At the PBEsol level, Sn2TiS3Se3 (#146) shows an average DOS within approximately ±0.2 eV of the Fermi level of 0.213 states/eV per atom.

According to r2SCAN, In3Se (#166) has an average DOS within approximately ±0.2 eV of the Fermi level of 0.348 states/eV per atom, a mean Fermi speed of 9.128 10⁵ m/s, an orientationally averaged unscreened plasma frequency of 5.652 eV, a ħω_p,ab of 5.659 eV, a bare c-axis plasma frequency ωp,c of 5.636 eV and a ρ × λ (directional average) of 15.45 10⁻¹⁶ Ω m².

According to AM05, Pd5Ag3 (#65) (ε_[010] = -0.8%, uniaxial) has an average DOS within approximately ±0.2 eV of the Fermi level of 0.836 states/eV per atom, a strain energy per atom of 0.289 meV atom⁻¹ and a uniaxial normal stress (compression negative) of -0.693 GPa.

At the r2SCAN level, V2Co3Ni (#65) (2.5 GPa) shows an average DOS within approximately ±0.2 eV of the Fermi level of 1.115 states/eV per atom.

According to r2SCAN, K3ZnF6 (#2) (+3% (001) biaxial strain, out-of-plane dimension fixed) (remark: doubtful: a missing or small moment may come from starting with too little spin, or none) has an average DOS within approximately ±0.2 eV of the Fermi level of 1.037 states/eV per atom.

At the LDA level, Fe2Co (#164) (-1.5% biaxial strain parallel to (0001)) shows an average DOS within approximately ±0.2 eV of the Fermi level of 0.656 states/eV per atom, a spin polarization P close to the Fermi level of -16.05 % and a maximum site-projected spin moment of 2.592 μB.

According to BEEF-vdW, LaAuSb (#156) has an average DOS within approximately ±0.2 eV of the Fermi level of 0.670 states/eV per atom, a mean Fermi speed of 3.518 10⁵ m/s, an orientationally averaged unscreened plasma frequency of 3.077 eV, a ħω_p,ab of 2.928 eV, a bare c-axis plasma frequency ωp,c of 3.355 eV and a ρ × λ (directional average) of 20.82 10⁻¹⁶ Ω m².

According to BLYP+SOC, gamma′-TiCo3 (-2.4% biaxial strain parallel to (110)) (remark: doubtful: the cells may be in different spin or electronic states, so their differences needn't come from the stated change) has an average DOS within approximately ±0.2 eV of the Fermi level of 1.360 states/eV per atom.

According to r²SCAN+rVV10, Ti2AlN MAX phase has an average DOS within approximately ±0.2 eV of the Fermi level of 0.449 states/eV per atom.

According to r²SCAN-L, ZrPtPdZn (#119) has an average DOS within approximately ±0.2 eV of the Fermi level of 0.426 states/eV per atom and a mean Fermi speed of 2.610 10⁵ m/s.

According to HSEsol+SOC, PdAuAgIn (#47) has an average DOS within approximately ±0.2 eV of the Fermi level of 0.316 states/eV per atom and a mean Fermi speed of 9.435 10⁵ m/s.

At the BLYP level, Y3CuIn2Al3 (#189) shows an average DOS within approximately ±0.2 eV of the Fermi level of 0.473 states/eV per atom.

At the LDA level, LaSc4 (#139) (uniaxial [001] strain of +2.4%, laterally clamped) shows an average DOS within approximately ±0.2 eV of the Fermi level of 1.906 states/eV per atom.

At the HSE12 level, RuRh4Al5 (#123) (constrained to the RuCo4Al5 lattice) shows an average DOS within approximately ±0.2 eV of the Fermi level of 0.120 states/eV per atom.

According to vdW-DF-C09, CaSc2Te3 (#164) has an average DOS within approximately ±0.2 eV of the Fermi level of 0.451 states/eV per atom.

At the PBEsol+U level, scandium disilicide (#191) (constrained to the YSi2 lattice) shows an average DOS within approximately ±0.2 eV of the Fermi level of 0.665 states/eV per atom and a mean Fermi speed of 5.763 10⁵ m/s.

According to PBEsol, TiAuAl (#71) has an average DOS within approximately ±0.2 eV of the Fermi level of 0.855 states/eV per atom and an energy relative to the F-43m phase of -55.29 meV atom⁻¹.

At the SG4 level, Hf2WAl3 (R-3m) (+1.5% uniaxial strain along [0001]) shows an average DOS within approximately ±0.2 eV of the Fermi level of 0.646 states/eV per atom, a strain energy per atom of 2.678 meV atom⁻¹ and a uniaxial normal stress (compression negative) of 3.407 GPa.

At the PBEsol level, TiCuZnAl (#216) (constrained to the TiPdZnAl lattice) shows an average DOS within approximately ±0.2 eV of the Fermi level of 0.586 states/eV per atom, a mean Fermi speed of 3.113 10⁵ m/s, an orientationally averaged unscreened plasma frequency of 3.701 eV and a ρ × λ (directional average) of 15.53 10⁻¹⁶ Ω m².

According to LDA, Nb3W (#225) has an average DOS within approximately ±0.2 eV of the Fermi level of 1.018 states/eV per atom and a mean Fermi speed of 6.174 10⁵ m/s.

According to r2SCAN, Hf2AlN3 (#71) (constrained to the Hf2ZrN3 lattice) has an average DOS within approximately ±0.2 eV of the Fermi level of 0.264 states/eV per atom.

According to WC, TiV2Cr (#123) has an average DOS within approximately ±0.2 eV of the Fermi level of 1.605 states/eV per atom and a mean Fermi speed of 2.870 10⁵ m/s.

According to HSE12s+SOC, PtSi4C4Sn (#156) (+1% biaxial strain parallel to (11-20)) has an average DOS within approximately ±0.2 eV of the Fermi level of 0.135 states/eV per atom, a strain energy per atom of 3.179 meV atom⁻¹ and an average in-plane stress (tensile positive) of 4.044 GPa.

According to r2SCAN, SrLaAg2Si2 (#164) has an average DOS within approximately ±0.2 eV of the Fermi level of 0.416 states/eV per atom.